DFT results

[r2SCAN+U] NiCr2ZrO6 (space group P21/c): enthalpy of formation = -2.52 eV/atom
[HSE06 hybrid DFT] LiSi3BO8 (space group No. 1): enthalpy of formation = -2.76 eV/atom
[r2SCAN+rVV10] Sc4MnCo6Si (space group P-3m1): enthalpy of formation = -0.38 eV/atom
[r2SCAN+U+rVV10] VSeF2 (space group R-3m): enthalpy of formation = -2.11 eV/atom